Task: estimate the r2SCAN+rVV10 result for Li-Ga codoped zincblende ZnO with 25% and 25% of the cations replaced, respectively (fully relaxed, single Zn24Li12Ga12O48 SQS).
Answer: average effective coordination number of O 3.8 and average length of bonds to O 1.923 Å

Task: estimate the r2SCAN+rVV10 result for (Na, B) co-doped layered hexagonal ZnO with 4.17% Na and 4.17% B on the cation sites, layers held flat (fully relaxed, single Zn44Na2B2O48 SQS).
Answer: average effective coordination number of O 3.8 and average length of bonds to O 1.927 Å